Simulation summary

When Ca3AuIn3SiGe (P-6) is calculated with MS2 (remark: doubtful: it includes the strain energy of another functional's geometry), the formation energy from the elements is -0.6 eV per atom. When Zr4I4BrCl3 (P1) is calculated with DFT-LDA (remark: doubtful: it includes the strain energy of another functional's geometry), the mixing enthalpy with respect to Cm ZrICl and Cm ZrIBr is 0.440 meV/atom. When neutral v_Cl in a sheet of LaH2Cl (72-atom supercell) is calculated with r2SCAN meta-GGA (remark: doubtful), the VBM depth below vacuum is 4.5 eV. When the (001) surface of Au4Al (P213) (10.4 Å film) is calculated with DFT (PBEsol), the DOS within ~0.2 eV of EF is 0.274 states/eV per atom. We ran HSEsol on a (001) surface slab of SnLa (ca. 13 Å thick, outermost lanthanum exchanged for strontium) and found that its work function φ is 3.2 eV. When the (010) surface of scandium aluminate (P21/m) (9.7 Å slab) is calculated with r2SCAN+rVV10, the VBM depth below vacuum is 5.7 eV. We ran DFT-LDA on a (001) surface slab of Ni2CoMo (~8 Å thick ({0001} of the parent hexagonal lattice), outermost Co replaced by Pt) and found that its work function φ is 5.3 eV. We ran PET-MAD-S 1.6 (machine-learned potential) on Zn2AuCa (Cmcm) and found that its formation energy from the elements is -0.5 eV per atom.